compound	system	functional	remark	result
Si dangling bond back-bonded to two Si and one O near the SiO2/Si(001) interface	1.2 Å into the Si from interface 1, total charge 0, reaction: Si• + NH3 → Si-NH2 + H	r2SCAN meta-GGA	one path at one site in one model; the released atom ends up bonded, not free; an end point may not be fully relaxed; more than one step, with one saddle converged; not checked against measurements	activation barrier in the forward direction 0.36 eV
a C dangling bond (backed by three Si) near the interface of SiO2 on the polar faces of 4H-SiC	0.8 Å into the 4H-SiC from interface 2, the C face, (000-1), of 4H-SiC against SiO2, total charge 0, reaction: C-F + H2O → C-OH + HF	r2SCAN meta-GGA	one path at one site in one model; an end point may not be fully relaxed; the reactants have a lower arrangement; not checked against measurements	activation barrier in the forward direction 3.76 eV; reaction energy (negative = exothermic) -0.08 eV
an O vacancy near the interface of SiO2 on Si0.75Ge0.25(001) strained to Si	2.0 Å into the amorphous SiO2 from interface 1, total charge 0, reaction: Si-Si + H2 → Si-H + H-Si	r2SCAN+rVV10	one path at one site in one model; may include a change elsewhere in the stack; the reactants have a lower arrangement; not checked against measurements	activation barrier in the forward direction 1.81 eV; reaction energy (negative = exothermic) -0.51 eV
O vacancy in the vicinity of the a-InGaZnO4/a-SiO2 interface (model no. 2)	6.4 Å into the amorphous InGaZnO4 from interface 2, total charge +2, reaction: H in the O vacancy + H on a nearby anion → the vacancy + H2	HISS	one path at one site in one model; not checked against measurements	activation barrier in the forward direction 1.37 eV; reverse activation energy 0.53 eV; reaction energy (negative = exothermic) 0.83 eV
N dangling bond (backed by two Si and one Ga) near the interface of Si3N4 on the polar faces of GaN	1.1 Å into the amorphous Si3N4 from interface 1, the Ga face, (0001), of GaN against Si3N4, total charge 0, reaction: N-H + H′2 → N-H′ + HH′	HISS	one path at one site in one model; not checked against measurements	activation barrier in the forward direction 3.10 eV; reverse activation energy 3.10 eV; reaction energy (negative = exothermic) 0.00 eV